An ordered monolayer of the sulfonic acid C10H5F17O3S (R-SO3H → RSO3* + ½ H2, R = 1H,1H,2H,2H-perfluorodecyl) on bare Al(111) was studied in rev-vdW-DF2 (remark: this kind of calculation missed its lab check), where its energetically most favorable coverage on a per-molecule basis (out of 2.42, 2.9 and 3.63) equals 3.63 molecules/nm².

gaseous GaH2(NiPr2) (name: (diisopropylamido)dihydridogallium) was studied in binary-encounter-Bethe (BEB) theory on G0W0 levels//ωB97X-D3(BJ) (remark: not checked against measurements), where its ionization rate constant K$_{iz}$ for Maxwellian electrons at T$_{e}$ = 2 eV equals 6.2e-16 m³/s, its ionization rate constant K$_{iz}$ for Maxwellian electrons at T$_{e}$ = 3 eV equals 4.8e-15 m³/s, its ionization rate constant K$_{iz}$ for Maxwellian electrons at T$_{e}$ = 5 eV equals 3.1e-14 m³/s and its ionization rate constant K$_{iz}$ for Maxwellian electrons at T$_{e}$ = 10 eV equals 1.6e-13 m³/s.

A free-standing 0.8 nm thick (100) film of CuAl2 in I4/mcm (8 atomic layers, both faces Al-terminated and cut 1.09 Å above the next Al layer, with 3.5 H atoms/nm² adsorbed in an ordered layer on the top face, 300 K, current along [010]) was studied in PBEsol on rescaled r2SCAN geometries (remark: not checked against measurements), where its G$_{ball}$/W equals 7.63 G₀/nm, its ballistic electrical conductance divided by cross-section area equals 0.737 ×10¹⁵ S/m², its ballistic conductance per area normalized to the bulk value equals 0.773, its (σ/τ)/(σ/τ)_bulk at equal constant τ equals 0.593 and its fraction of the adsorbate-free film's ballistic conductance along the same lattice direction equals 0.967.

Ru(acac)3 adsorbed on Ru(10-15) precovered with 10.6 B per nm² (1.69 nm² cell, acac: acetylacetonate) was studied in rev-vdW-DF2 (remark: this method missed its lab check on clean surfaces; the surface itself rearranges; the program warned about an electronic state; the search may have missed a lower arrangement of the layer), where its surface binding energy of the adsorbate, E$_{b}$ (negative if bound) equals -3.18 eV.

perovskite BaTiO$_{3}$ with 2 Ba replaced by La and 2 Ti by Ga in a supercell of 8 formula units (space group Cm, single quasi-random configuration, relaxed stress-free cell) was studied in r2SCAN+rVV10 (remark: not checked against measurements), where its average Ga–ligand bond length equals 2.012 angstrom, its min. Ga bond length equals 1.980 angstrom, its effective coordination number of Ga equals 6, its maximum Ga displacement from the ideal position equals 0.04 angstrom and its maximum O displacement from the ideal position equals 0.12 angstrom.

The band of the C-C stretch of CH bonded to two C and Hf (the lower in wavenumber of 2 such; one mode per cell) at the reacting site before the step O-Hf(C5H5)(OH)2* + H2O → O-Hf(OH)3* + CpH (earlier: HfCp(NMe2)3 binds at O-H and loses NMe2 as HNMe2, then H2O replaces the grafted group's NMe2 with OH, releasing HNMe2 (twice)) on hydroxylated (101) face of α-cristobalite SiO$_{2}$ with 4.9 OH nm⁻² present as single silanols (supercell cross-section 1.6 nm²) was studied in r2SCAN+rVV10 (remark: such values missed their lab check in r2SCAN+rVV10), where its harmonic vibrational frequency equals 1144 cm^-1 and its ω$_{harm}$ (D in place of H) equals 1085 cm^-1.

Within PBEsol ΔSCF on HSE06 geometries, an Al atom (bonded to 4 O at 1.80 to 1.98 Å and 1 Al at 2.71 Å; 1.5 Å from the defect's centre; 1.5 Å into the amorphous Al2O3 from the interface at the C face (000-1) of 4H-SiC) at an O vacancy (charge 0; 2.1 Å into the amorphous Al2O3 from the interface at the C face (000-1) of 4H-SiC) in a stack of Al$_{2}$O$_{3}$ on a 4H-SiC(0001) substrate (remark: atoms' shifts narrowly missed their lab check; one small model of the interface; the frozen core made Al's shifts 12% off in test molecules) is found to have an Al 2p CLS vs. the same atom with the defect absent of -0.80 eV, a contribution of initial-state effects to the aluminum 2p XPS shift compared with the same atom without the defect of -0.17 eV and an Al 2p ΔBE, final-state part (with defect minus without, same atom) of -0.63 eV.

an antiparallel bilayer of MgCl2 on SnS2 sliding from AbC AcB to AbC BaC stacking (sites lettered from the bottom, anions in capitals, strained to a common lattice) was studied in LDA (remark: not checked against measurements; the LDA lacks long-range dispersion), where its interlayer adhesion energy in AbC AcB stacking equals 7.50 meV Å⁻².

Within r2SCAN, the vacancy–carbon complex (V$_{O}$–C$_{O}$) in hafnium dioxide in Pca2$_{1}$, No. 29 (charge +3, at a 3-fold site of O and a 4-fold site of O, C1 symmetry, atom: the defect's C, with 1 O and 3 Hf as neighbours) is found to have an ω$_{E}$ (stiffest axis, all other atoms clamped) of 877 cm^-1, an Einstein-oscillator wavenumber ν̃_E for one atom vibrating along its second-stiffest axis in an otherwise rigid lattice of 458 cm^-1 and a single-atom vibrational frequency in the softest direction with all other atoms frozen of 335 cm^-1.

Ge on La's site in hexagonal La2O3 in P-3m1 (charge 0, spin 1/2, about C3v symmetry, nucleus: O with 5 La at 2.39 to 2.84 Å, 3.39 Å from the atom with the most spin, mean of 3 alike) was studied in r2SCAN on HSE06 geometries (remark: this charge is never the stable one), where its ¹⁷O NQCC equals 1.35 MHz and its site spin magnetisation (Voronoi-cell integration) equals 0.015 electrons.

Au on Hf's site in HfZrO4 in Pc (net spin 0 μB at charge +1 and 1 μB at charge 0) was studied in r2SCAN (remark: the host also self-traps holes; such energies were too low in their lab check), where its optical ionization energy (vertical) for hole detrapping from charge +1 equals 2.10 eV.

Within LAK on r2SCAN geometries, a Zn atom (bonded to 4 O at 1.87 to 2.13 Å) in amorphous ternary oxide containing gallium and zinc in a mole ratio of 1 to 5 (defect-free quenched configuration #7) (remark: such values missed their lab check; a learned potential made the glass) is found to have a C_Q (e²qQ/h) of ⁶⁷Zn of 25.6 MHz.